DFT results

Crystal & Symmetry & System & Theory & Remark & Result \\
\hline
K$_{2}$NaH$_{2}$F & Cm, #8 & - & r2SCAN+D3(BJ) & - & average ε$_{∞}$ 2.423; polarization-averaged long-wavelength refractive index 1.556 \\
Zr$_{2}$PbGeS$_{6}$Se$_{2}$ & Cm, #8 & external pressure of 6 GPa & PET-OMat-S+D3(BJ) (machine-learned potential) & - & lowest optical-branch frequency at the BZ center (negative for an imaginary mode) 47.32 cm⁻¹ \\
Ti3MoWAl & I4/mmm & - & r2SCAN+SOC & - & enthalpy of formation -0.19 eV atom⁻¹ \\
MgSn$_{3}$O$_{4}$ & Pmm2, #25 & - & rVV10 & - & B$_{0}$ 32 GPa \\
Sr$_{2}$SnO$_{3}$Se & Ama2, #40 & - & MACE-MPA-0 (machine-learned potential) & - & average volume per atom 21.1 Å3/atom \\
defect chalcopyrite manganese gallium selenide & - & (001) in-plane biaxial strain of -1.2% & HSE & - & out-of-plane strain normal to (001) 1.276 % \\
ruthenium diboride (RuB$_{2}$) & Pmmn, #59 & (100) in-plane biaxial strain of +0.5% & r²SCAN & without LO-TO splitting & highest Γ-point phonon frequency 829 cm⁻¹ \\
HfNb3AuIn & P1 & - & HSE & - & average volume per atom 18.8 Å3/atom \\
ZrNb$_{3}$C$_{4}$ & Pm-3m, #221 & - & HSE & - & average volume per atom 11.4 Å3/atom \\
LaTi$_{2}$In$_{3}$ & P4/mmm, #123 & in the unit cell of LaSc$_{2}$In$_{3}$ & rMS-RPBEl & - & mean density of states in a window of roughly ±0.2 eV centred on E$_{F}$ 1.015 states/eV per atom; near-E$_{F}$ spin polarization 21.28 %; largest atomic spin magnetic moment 1.009 μ_B \\
Ti3Ru & Immm & on the lattice of Zr3Ru & WC & - & computed bandgap 0.00 eV \\
RbAuH2I4 & I222 & - & HSE & - & average volume per atom 35.8 Å3/atom \\